First-principles data

monoclinic BiCrO₃ / r²SCAN+rVV10 / formation energy per atom -1.9 eV/atom
Sc₁₀In₃Te₃ [P-62m, no. 189] / r²SCAN / formation energy per atom -0.7 eV/atom
HgGa4As4Se [R3m] / r²SCAN / formation energy per atom -0.4 eV/atom
ordered Mg₀.₇₅Hg₀.₂₅Te [P-43m, no. 215] / HSE06 / formation energy per atom -0.8 eV/atom
Sc2SnO2 [I4/mmm] / r²SCAN+rVV10 / formation energy per atom -2.7 eV/atom
LiSrIn₄ [Immm, no. 71] / r²SCAN+rVV10 / formation energy per atom -0.4 eV/atom
VRh [Cmmm, no. 65] / r²SCAN / formation energy per atom -0.4 eV/atom
TiB [Cmcm, no. 63] / r²SCAN / formation energy per atom -0.9 eV/atom; vs experiment: TiB (Pnma): formation enthalpy = -160 kJ/mol, or -0.829 eV/atom (298 K)
Sr₄Bi₃ [I-43d, no. 220] / PBEsol / formation energy per atom -0.9 eV/atom
Ag16In7SbB8S32 [I-4] / HSEsol / formation energy per atom -0.4 eV/atom
CoMn2Ti2S8 [C2/m] / r²SCAN / formation energy per atom -1.1 eV/atom
BiSb₇Te₁₂ [C2/m, no. 12] / HSE06+D3 / formation energy per atom -0.1 eV/atom
LuTiGe [P4/nmm, no. 129] / r²SCAN / formation energy per atom -0.8 eV/atom
GaAl₂P₃ [Cc, no. 9] / r²SCAN / formation energy per atom -0.7 eV/atom
Ni₅Ir₄ [I4/mmm, no. 139] / r²SCAN / formation energy per atom 0.0 eV/atom
LiMnI₄ [P2₁/c, no. 14] / r²SCAN+rVV10 / formation energy per atom -0.8 eV/atom
K2MnF8 [Pnma] / r²SCAN+rVV10 / formation energy per atom -2.3 eV/atom
Li4Ta3NbO12 [R3] / r²SCAN / formation energy per atom -2.9 eV/atom
SrCuP [P6₃/mmc, no. 194] / r²SCANh / formation energy per atom -1.0 eV/atom
CdAl4P4Se [R3m] / r²SCAN / formation energy per atom -0.7 eV/atom
Ge₂Te [Cmcm, no. 63] / r²SCAN+D4 / formation energy per atom 0.0 eV/atom
Pt₅HgP [P4/mmm, no. 123] / r²SCAN / formation energy per atom -0.3 eV/atom
Zn5Se4S [R3m] / r²SCAN+rVV10 / formation energy per atom -0.8 eV/atom
MgPtAl2 [Cmcm] / r²SCAN / formation energy per atom -0.8 eV/atom
La₂Al₂Ge [Cmcm, no. 63] / r²SCAN / formation energy per atom -0.7 eV/atom
orthorhombic ZnSnN₂ [Pna2₁, no. 33] / HSEsol / formation energy per atom -0.1 eV/atom
BaAg₃Zn₂ [Cmcm, no. 63] / r²SCAN+rVV10 / formation energy per atom -0.2 eV/atom
double perovskite Mn₂FeReO₆ / r²SCAN / formation energy per atom -1.8 eV/atom
CaPbCl4 [C2/m] / r²SCAN+rVV10 / formation energy per atom -2.1 eV/atom
tetragonal PbVO₃ / r²SCAN+U / formation energy per atom -2.1 eV/atom
Hf₇VO₁₆ [P1, no. 1] / r²SCAN0 / formation energy per atom -3.7 eV/atom
Cr2SiO4 [Fddd] / r²SCAN / formation energy per atom -2.3 eV/atom